DFT results

Mo(110) with one threefold-site O atom per two top-layer Mo atoms (2×1 periodicity), surface Mo atom (bonded to 2 O and 10 Mo, and to N of the adsorbate; 1.0 Å below the adsorbate-free surface's top heavy atom) beside intact adsorbed pyridine, adsorbate coverage of 0.89 per nm² by r2SCAN on r2SCAN+rVV10 geometries => ground-state QTAIM charge of Mo 0.79 e, Mo Bader charge (core-hole state, incl. hole charge) 0.33 e